{"formula": "Hf2CrNi", "sg": "P4/mmm", "xc": "SevenNet-0 (machine-learned potential)", "bulk modulus [GPa]": 158}
{"formula": "Cd2GeSiN4", "sg": "I-42m", "case": "+3% biaxial strain in the (001) plane", "xc": "DFT-PBEsol", "mean electron mass [electron masses]": 0.11}
{"formula": "C50H48N6Se2", "sg": "P-1", "xc": "DFT (LDA)", "hole mass (harmonic mean over directions) [m_e]": 2.451}
{"formula": "Hf6CSb", "sg": "R-3", "xc": "DFT-HSE06", "volume [Å³ per atom]": 20.2}
{"formula": "PuNTe", "sg": "P4/nmm", "case": "+2% biaxial strain in the (001) plane", "xc": "DFT-PBEsol", "theoretical band gap [eV]": 0.00}
{"formula": "Ta7Mo", "sg": "I4/mmm", "xc": "DFT-PBEsol", "remark": "without LO-TO splitting", "top optical phonon [cm⁻¹]": 197}
{"formula": "ScCrFe2C", "sg": "P4/mmm", "xc": "DFT (LDA)", "energy of formation [eV per atom]": -0.19}
{"formula": "CuY2PSe2", "sg": "I-4m2", "xc": "SevenNet-0 (machine-learned potential)", "remark": "doubtful: the cell is unstable against strain in DFT", "shear modulus (Hill average) [GPa]": 9.83, "Young's modulus (Hill average) [GPa]": 27.76, "elastic constant C11 [GPa]": 77.74, "elastic constant C12 [GPa]": 37.35, "elastic constant C13 [GPa]": 47.28, "elastic constant C33 [GPa]": 58.22}
{"formula": "Ca3CuN2O", "sg": "P4/mmm", "xc": "DFT-HSE06", "theoretical band gap [eV]": 0.00}
{"formula": "CClN", "sg": "I4mm", "xc": "r²SCAN+D3(BJ)", "theoretical smallest direct gap [eV]": 5.971}
{"formula": "Co7Pt", "sg": "Fmm2", "case": "on the lattice of Ru7Pt", "xc": "LAK", "net moment [μB per atom]": 1.74}
{"formula": "Ba4Hf3O10", "sg": "I4/mmm", "case": "-3% uniaxial strain along [001], other dimensions held", "xc": "DFT-r2SCAN", "energy relative to the unstrained cell [meV/atom]": 13.04, "uniaxial stress, positive in tension [GPa]": -9.168}
{"formula": "GdAg2In", "sg": "Fm-3m", "xc": "DFT-PBEsol", "density of states within about 0.2 eV of the Fermi level [states/eV per atom]": 0.409, "mean Fermi velocity [10⁵ m/s]": 6.367, "spin polarisation near the Fermi level [%]": -24.74, "largest spin moment on one atom [μB]": 7.019}
{"formula": "NaLiPb2Cl6", "sg": "R3", "case": "on the lattice of NaLiSn2Cl6", "xc": "DFT-r2SCAN", "shear modulus (Hill average) [GPa]": 7.90, "Young's modulus (Hill average) [GPa]": 20.71, "elastic constant C11 [GPa]": 30.15, "elastic constant C12 [GPa]": 17.28, "elastic constant C13 [GPa]": 12.20}
{"formula": "Pd6IrPt", "sg": "P4/mmm", "xc": "DFT-r2SCAN", "mean distance to the nearest neighbour [Å]": 2.738, "lattice constant a [Å]": 3.918, "lattice constant c [Å]": 7.748, "mean distance from the Pd site to its 12 nearest neighbours [Å]": 2.760}
{"formula": "C4H9Cl2F3O3PTeSb", "sg": "P21/c", "xc": "vdW-DF-cx", "mean electron mass [electron masses]": 1.32}
{"formula": "YLuSi2", "sg": "Amm2", "xc": "DFT-HSE06", "elastic Debye temperature [K]": 404.4}
{"formula": "CrCo2PdN", "sg": "P4/mmm", "xc": "DFT-PBEsol", "net moment [μB per atom]": 0.85}
{"formula": "Mn3AsCl2Br", "sg": "Pm", "xc": "MACE-MPA-0 (machine-learned potential)", "energy of formation [eV per atom]": -0.62}
{"formula": "BaSn5", "sg": "P6/mmm", "xc": "MACE-MPA-0 (machine-learned potential)", "volume [Å³ per atom]": 30.3}
{"formula": "RbLiGeF6", "sg": "P312", "xc": "DFT (LDA)", "volume [Å³ per atom]": 14.1}
{"formula": "CrSn4C5", "sg": "P3m1", "xc": "DFT (LDA)", "net moment [μB per atom]": 0.20}
{"formula": "Ni3Co7", "sg": "C2/m", "case": "on the lattice of Ni3Cu7", "xc": "DFT-r2SCAN", "net moment [μB per atom]": 1.51}
{"formula": "Mg7S5Se2", "sg": "R-3m", "xc": "DFT-HSE06", "theoretical band gap [eV]": 2.90}